Task: estimate the DFT-LDA result for alpha-Sn (Fd-3m) (+1.2% biaxial strain in the (001) plane).
Answer: density of states within about 0.2 eV of the Fermi level 0.073 states/eV per atom, energy relative to the unstrained cell 1.790 meV/atom and mean in-plane stress, positive in tension 0.722 GPa

Q: What does BLYP give for AlCuW (Fmmm)?
A: The density of states within about 0.2 eV of the Fermi level is 0.474 states/eV per atom.